{"formula": "NbWO4", "sg": "Cmmm", "case": "+2.25% [001]/[100] shear strain", "xc": "DFT-PBEsol", "strain energy [meV per atom]": 2.435, "stress in shear [GPa]": 3.048}
{"formula": "GaSe", "sg": "I4/mcm", "case": "+2.4% uniaxial strain along [110]", "xc": "MACE-MPA-0 (machine-learned potential)", "strain energy [meV per atom]": 2.060, "uniaxial stress (tension positive) [GPa]": 1.123}